Computed values

* aluminium nitride in P63mc, no. 186, wurtzite structure, in compression along [2-1-10], other stresses relaxed: r2SCAN (remark: past the first instability in r2SCAN) Al-N bond length (most elongated or least shortened bond) under a compressive strain of 14% 1.860 angstrom